DFT results

formula & system & functional & result \\
\hline
first intermediate in the aqueous cleavage of the Si-F bond of Si(OH)F2-F by acid hydrolysis with H3O⁺ & 3 further explicit waters, etchant at 1 mol/L, associative path; at this point: adduct & ωB97M-V/SMD//B3LYP-D4 & Wiberg bond index of the Si–F bond to the leaving group 0.57; intrinsic atomic orbital partial charge on the central silicon atom 2.06 e; intrinsic atomic orbital (IAO) charge of the departing fluorine -0.62 e \\
first transition state in the aqueous cleavage of the Si-F bond of Si(SiH3)3-F (a cluster model of silicon after a halogen's etch) by OH⁻ & 4 further explicit waters, etchant at 1 mol/L, associative path; at this point: Si-O forms and H transfer & ωB97M-V/SMD//B3LYP-D4 & Wiberg bond index of the Si–F bond to the leaving group 0.51; intrinsic atomic orbital partial charge on the central silicon atom 0.55 e; intrinsic atomic orbital (IAO) charge of the departing fluorine -0.64 e; Wiberg bond order (WBO) of the forming silicon–oxygen bond 0.16 \\